At the rev-vdW-DF2 level, an ordered monolayer of the phosphonic acid C8H19O3P (R-PO(OH)2 → RPO3H* + ½ H2, R = octyl) on pristine (100) face of TiC (3.06 molecules per nm², 2 per cell) (remark: this kind of calculation missed its lab check; such tilts were far too large) shows a mean polar angle of the tail axes w.r.t. the surface normal of 58 degrees.